At the DFT (PBEsol) level, ordered ZnSe$_{0.5}$S$_{0.25}$Te$_{0.25}$ (space group I-42m) shows an E$_{form}$ of -0.6 eV atom⁻¹.
According to MACE-MPA-0 (machine-learned potential), Cr5 Ru3 (space group P4/mmm) has an E$_{form}$ of 0.1 eV atom⁻¹.
At the HSE06 hybrid DFT level, Cu2 Mn1 S1 Se3 Sn1 (space group Cm) shows an E$_{form}$ of -0.6 eV atom⁻¹.
At the r²SCAN+rVV10 level, LaNiGe (space group I41md) shows an E$_{form}$ of -0.8 eV atom⁻¹.
At the r2SCAN meta-GGA level, Ge1 Pd1 Si1 Ta1 (space group Pmn2$_{1}$) shows an E$_{form}$ of -0.2 eV atom⁻¹.
According to MACE-MPA-0 (machine-learned potential), Ru3 V1 (space group Pm-3m) has an E$_{form}$ of -0.1 eV atom⁻¹.
According to DFT-LDA, Bi1 F6 Sb1 (space group Amm2) (remark: doubtful: it includes the strain energy of another functional's geometry) has an E$_{form}$ of -2.6 eV atom⁻¹.
According to r²SCAN-L, Ge2 Ir1 Mg4 Pd1 (space group P-6m2) has an E$_{form}$ of -0.4 eV atom⁻¹.
At the HSE06 hybrid DFT level, Hf1 Mo1 S3 Te1 (space group P3m1) (remark: doubtful: it includes the strain energy of another functional's geometry) shows an E$_{form}$ of -1.0 eV atom⁻¹.
At the r²SCAN+D3(BJ) level, Ba3GeS4O (space group R3m) (remark: doubtful: it includes the strain energy of another functional's geometry) shows an E$_{form}$ of -2.0 eV atom⁻¹.
At the r2SCAN meta-GGA level, Br1 Cs5 F4 (space group C2/m) shows an E$_{form}$ of -2.7 eV atom⁻¹.
At the DFT-LDA level, ordered BeHg$_{0.5}$Zn$_{0.5}$S$_{2}$ (space group R3m) (remark: doubtful: it includes the strain energy of another functional's geometry) shows an E$_{form}$ of -0.8 eV atom⁻¹.
At the r²SCAN+SOC level, Li3 Nb1 Te4 (space group P-43m) shows an E$_{form}$ of -0.8 eV atom⁻¹.
At the BEEF-vdW level, HfTi2SnC4 (space group P3m1) shows an E$_{form}$ of 0.0 eV atom⁻¹.
According to HSE06 hybrid DFT, Ba2 Mg1 Sr1 (space group P4/mmm) (remark: doubtful: it includes the strain energy of another functional's geometry) has an E$_{form}$ of 0.0 eV atom⁻¹.
According to DFT (PBEsol), Al1 Cu1 Ni1 (space group P4mm) has an E$_{form}$ of -0.2 eV atom⁻¹.